adsorbate-free β-Si3N4(0001), C atom (in C4F5; bonded to F and 2 C; one of 2 alike) of reacted octafluorocyclobutane (split into C4F5 (on N and Si) and 3 × F (on Si)), areal coverage of 0.67 per square nanometer
functional: r2SCAN ΔSCF on r2SCAN+rVV10 geometries
remark: not checked against measurements; the surface is metastable, as it has a lower form; other products may be lower; less sure, as electrons probably drifted into a level that the hole pulls down
core-level C 1s binding-energy shift (relative to C bonded to 2 F and 2 C in gaseous C4F8): -3.28 eV
final-state (screening) part of the C 1s shift (relative to C bonded to 2 F and 2 C in gaseous C4F8): -1.69 eV

hydroxylated α-Al2O3(0001), with 15.3 bridging OH per nm², band of the symmetric Al-O stretch of OH bonded to two Al and Hf (mixed with the symmetric Hf-O stretch of OH bonded to Hf; one mode per cell) at the reacting site before the step O-H* + O-Hf(OH)3* → (O)2Hf(OH)2* + H2O (earlier: HfCl4 binds at O-H and loses Cl as HCl, then H2O replaces the grafted group's Cl with OH, releasing HCl (three times)), 1.4 nm² cell
functional: DFT (PBEsol)
remark: such values missed their lab check in r2SCAN+rVV10; less sure, as it couples to atoms that were held
harmonic wavenumber: 610 cm-1

alpha-quartz silica (P3221), As_{Si}–C_{Si} complex, minimum-energy configuration at every charge state
functional: DD-r2SCAN
remark: not checked against measurements
relaxation volume (charge +1, Fermi level at the valence band top): -22.3 Å³
relaxation volume (charge +1, Fermi level at the conduction band bottom): -1.6 Å³
slope of the formation energy with tensile biaxial strain in the (001) plane (charge +1, Fermi level at the valence band top): 105 meV/%
slope of the formation energy with tensile strain under uniaxial stress along [100] (charge +1, Fermi level at the valence band top, minimum over orientations): 25 meV/%
slope of the formation energy with tensile strain under uniaxial stress along [100] (charge +1, Fermi level at the valence band top, maximum over orientations): 82 meV/%

InGaZnO4 (amorphous, quench rate = 3 K/ps), O atom (bonded to 2 In and 2 Ga; 2.96 Å from the defect) at an O vacancy holding one H (charge -1; as H on metal; the missing O was bonded to 1 In, 1 Ga and 1 Zn; nearest metals Zn at 1.7 Å, In at 2.0 Å, Ga at 2.6 Å, Ga at 3.4 Å and Ga at 3.6 Å)
functional: LAK on r2SCAN geometries
remark: such values missed their lab check; a learned potential made the glass; metals trap two of the electrons, and in HSE06 such forms are almost never as stable as charge +1
quadrupole coupling C_Q of ¹⁷O: -2.45 MHz

gas-phase InF3···SiH(CH3)3 adduct formed prior to ligand exchange to InHF2 and SiF(CH3)3, multiplicity: singlet
functional: ωB97X-D3(BJ)
Si-F distance (bond that the reaction forms): 3.36 Å
Si-F Mayer bond order (bond that the reaction forms): 0.02

beta-Ga2O3 (C2/m), C on O's site next to Ge on Ga's site, charge 0, spin 1/2, on the Ga site with 4 O at a mean 1.84 Å and the O site with 3 Ga at a mean 1.87 Å, about C1 symmetry, nucleus: O with 1 Ge at 1.79 Å and 2 Ga at 1.98 to 2.03 Å, 2.97 Å from the atom with the most spin
functional: DD-PBE0 on HSE06 geometries
isotropic ¹⁷O hyperfine coupling a: -8.09 MHz
axial ¹⁷O hyperfine coupling b (A∥ = a + 2b): -3.29 MHz
net spin on the atom (in its Voronoi cell): 0.018 electrons

aluminum nitride, Si_{Al}–V_{Al} complex, N↑ − N↓ equivalent to 2 μB at q = +2 and 3 μB at q = +1, higher-lying local minimum at q = +2
functional: hybrid DFT (HSE06)
remark: may be a broken-symmetry spin state; the spin is unsure; the pair isn't bound at some charges; such values missed their lab check
relaxation energy (charge +2, from the geometry of charge +1): 0.75 eV
Huang Rhys factor (charge +2, from the geometry of charge +1): 12
effective phonon energy (charge +2, along the +2/+1 configuration coordinate): 56 meV
relaxation energy (charge +1, from the geometry of charge +2): 0.64 eV
Huang Rhys factor (charge +1, from the geometry of charge +2): 9.7
effective phonon energy (charge +1, along the +2/+1 configuration coordinate): 55 meV

initially bare Ru(10-10), after adsorbing 4.4 F per nm², 0.92 nm² cell
functional: r2SCAN+rVV10
remark: its electronic state is in doubt; r2SCAN+rVV10's magnetism here may be an artefact
mean Bader charge before the modification (surface Ru bonded to 1 F of the added atoms): -0.04 e
mean Bader charge after the modification (surface Ru bonded to 1 F of the added atoms): 0.23 e
mean length of the intact back bonds to Ru before the modification (surface Ru bonded to 1 F of the added atoms): 2.627 Å
mean length of the intact back bonds to Ru after the modification (surface Ru bonded to 1 F of the added atoms): 2.647 Å

gas-phase ligand exchange between BBr(CH2CH3)2 and Zn(C2H5)2 to form B(CH2CH3)3 and Zn(C2H5)Br
functional: transition-state theory with Eckart tunneling on r2SCAN-D4//ωB97X-D3(BJ)
remark: not checked against measurements; overstated, as the saddle lies below the reactants
log10 of the rate constant in cm³ molecule⁻¹ s⁻¹ (100 °C, high-pressure limit): -16.3
log10 of the rate constant in cm³ molecule⁻¹ s⁻¹ (200 °C, high-pressure limit): -16.3
log10 of the rate constant in cm³ molecule⁻¹ s⁻¹ (300 °C, high-pressure limit): -16.3
log10 of the rate constant in cm³ molecule⁻¹ s⁻¹ (400 °C, high-pressure limit): -16.2

HCl* → Cl* + H* on Si-terminated NbSi2(10-12) with 9.1 Cl/nm² preadsorbed, lateral cell area: 1.53 nm²
functional: optB88-vdW//rev-vdW-DF2
remark: the same calculation in rev-vdW-DF2 missed its lab check on clean surfaces' barriers; the layer has a lower arrangement that the search missed; the surface itself rearranges; counts from the reactant's rearranged layer; the search may have missed a lower arrangement of the layer; may include a further rebuilding of the surface
energy of the transition state relative to the gas-phase reactant: 0.73 eV

bare Mo(110), band of the C-H stretch of CH3 bonded to C (one mode per cell) at the reacting site after the step Pt(MeCp)Me3 → Pt(MeCp)Me2* + Me*, 1.1 nm² cell
functional: rev-vdW-DF2
remark: other bonds also changed, which the equation doesn't show; the product may have lower forms
mean length of the stretching bonds: 1.105 Å

titanium monosilicide (Pnma), Cr_{Ti}
functional: DFT (r2SCAN)
Bader charge of Cr: 0.66 e
magnetic moment of Cr: 2.50 μB
relaxation volume: -2.3 Å³
shortest Cr-Si distance: 2.53 Å
shortest Cr-Ti distance: 3.21 Å

diamond (carbon), Mg_{C}–O_{C} complex, q = -2, point group Cs
functional: RPBE at r2SCAN's lattice
mean distance from O to 2 C neighbours (for the defect's O): 1.382 Å

palladium monosilicide (Pnma), isolated 1.84 nm thick (001) slab, 24 atomic planes, Si termination top and bottom, bulk-truncated d_12(Si–Pd) = 0.73 Å, 300 K, I ∥ [010]
functional: PBEsol on rescaled r2SCAN geometries
remark: not checked against measurements
ballistic conductance per width: 11.3 G₀/nm
ballistic conductance per cross-sectional area: 0.479 ×10¹⁵ S/m²
ratio to the bulk's ballistic conductance per area: 0.960
ratio to the bulk's conductivity (at the same constant relaxation time): 0.787

amorphous ternary oxide containing gallium and zinc in a mole ratio of 1 to 1, Zn atom (bonded to 3 O; 2.37 Å from the defect) at interstitial H (charge -1; as a hydroxyl; nearest metals Zn at 2.4 Å, Zn at 2.5 Å, Ga at 2.6 Å, Zn at 2.7 Å and Ga at 2.9 Å)
functional: DFT (r2SCAN)
remark: not checked against measurements; a learned potential made the glass; metals trap two of the electrons; without the cell's charged background, about 0.2 eV higher per unit of positive charge; with the core hole its sign may differ
initial-state Zn 1s binding-energy shift (relative to its element's mean in the defect-free film): 1.19 eV
initial-state Zn 1s binding-energy shift (relative to the same atom without the defect): 0.42 eV

clean Si0.5Ge0.5(100) p(2×2) with asymmetric dimers, etch step NF3(g) → F (on 1 Si) + NF2 (on 1 Ge) (NF3 breaking its N-F bond), 1.22 nm² slab model
functional: r2SCAN+rVV10
remark: not checked against measurements; one random arrangement of the alloy
activation barrier (from the adsorbed state): 0.16 eV
transition-state energy (relative to the separated reactants): -0.12 eV
reverse barrier: 4.00 eV
overall barrier (largest rise from any state to a later one): 0.16 eV

gallium nitride, Ca_{Ga}–V_{N} complex, charge 0, atom: Ca with 3 N at 2.22 to 2.25 Å, part of the defect
functional: PBEsol ΔSCF on r2SCAN geometries
remark: such values missed their lab check, which had only other elements
core-level Ca 2p binding-energy shift (relative to Ca on Ga's site at charge -1): 1.01 eV

a shorted capacitor of polar (Pca21) Hf0.5Zr0.5O2 (111) between Pt(111) electrodes, 6 cation planes thick, ordered alloy, fcc Pt strained to fit the film, abrupt single-domain model, polarization counted from cubic fluorite, with 1/2 N added for each outermost cation at its top interface, at the top electrode
functional: RPBE on r2SCAN+rVV10 geometries
remark: the same calculation in r2SCAN+rVV10 missed its lab check; an electrode reconstructed; includes any change in the interface's bonding
change in the electron barrier on polarization switching (pointing away from the electrode minus toward it): 0.70 eV

diamond cubic Si (Fd-3m), S on Si's site next to S on Si's site, in its lowest form at each charge
functional: DD-r2SCAN
relaxation volume (charge +1, Fermi level at the valence band top): -0.2 Å³
relaxation volume (charge +1, Fermi level at the conduction band bottom): -2.9 Å³
slope of the formation energy with tensile biaxial strain in the (001) plane (charge +1, Fermi level at the valence band top): 2 meV/%
slope of the formation energy with tensile strain under uniaxial stress along [110] (charge +1, Fermi level at the valence band top, minimum over orientations): -47 meV/%
slope of the formation energy with tensile strain under uniaxial stress along [110] (charge +1, Fermi level at the valence band top, maximum over orientations): 48 meV/%

the aqueous cleavage of the Si-H bond of SiH(SiH3)2-H (a cluster model of silicon) by HF, 2 further explicit waters, etchant at 1 mol/L, associative path
functional: ωB97M-V/C-PCM//B3LYP-D4
remark: this method missed its lab check
Gibbs energy of the reactant complex relative to the separated reactants (25 °C): 35.9 kJ/mol
Gibbs energy of the first transition state relative to the separated reactants (Si-F forms and 2 H transfers, 25 °C): 139.7 kJ/mol
Gibbs energy of the intermediate relative to the separated reactants (adduct, 25 °C): 134.3 kJ/mol
Gibbs energy of the product complex relative to the separated reactants (25 °C): -34.4 kJ/mol

amorphous Ga-Zn oxide (Ga:Zn = 1:2), O atom (of a hydroxyl; neighbours Zn at 1.97 Å (which has 4 O), Zn at 2.01 Å (5 O), Zn at 2.05 Å (4 O); H at 0.980 Å; 0.98 Å from the defect) at interstitial H (charge +1; as a hydroxyl; nearest metals Zn at 2.3 Å, Zn at 2.4 Å, Ga at 2.5 Å, Zn at 2.5 Å and Zn at 2.6 Å), 1 eV broadening, energy scale calibrated to ZnO's measured peak
functional: r2SCAN with a full core hole
remark: not checked against measurements; a learned potential made the glass
peak cross-section of the O K-edge absorption (1st of 2 peaks): 1.47 Mb
peak cross-section of the O K-edge absorption (2nd of 2 peaks): 0.50 Mb

substitutional Ti at the Ta site in an amorphous Ta2O5 stack between TiN(001) electrodes with 5.2 extra O/nm², 2.6 Å from the outermost electrode layer at interface 1, site with 1 N + 6 O nearest neighbours, areal density 8.6×10¹³ cm⁻²
functional: LAK
remark: one site in one model; only its sign was checked against measurements
shift of the electron barrier (positive if the effective work function rises): 0.17 eV

clean GaAs(110), N atom (bonded to 2 C and Hf, and to Ga of the surface; one of 2 alike) of intact adsorbed Hf(NMe2)4, areal coverage of 0.74 per square nanometer
functional: r2SCAN+rVV10
shortest bond length N-C: 1.47 Å
longest bond length N-C: 1.48 Å
bond length N-Hf: 2.22 Å
bond length N-Ga (to the surface): 2.10 Å
height above the adsorbate-free surface's top heavy atom: 1.7 Å

decomposition of SiH2I2* to SiH2I* + I* over Ni/Si-terminated NiSi(111) in the presence of preadsorbed atomic chlorine (6.9 atoms/nm²), lateral cell area: 1.16 nm²
functional: rev-vdW-DF2
remark: this method missed its lab check on clean surfaces' barriers; the barrier may be too low, as DFT didn't follow the whole path
reverse activation barrier from the separately adsorbed products: 1.62 eV
energy of the transition state relative to the gas-phase reactant: 0.81 eV